We ran GGA-PBE on barium zirconate (P63/mmc, hexagonal) and found that its density is 5.264 g/cm³, its avg. NN distance r_NN is 2.294 angstrom, its length of lattice vector a is 6.004 angstrom, its c is 5.589 angstrom and its average nearest-neighbor distance at the 2-coordinate O site is 2.116 angstrom. When BaZrO3 (cubic, Pm-3m) is measured, the density is 6.26 g/cm³ (theoretical (X-ray) density).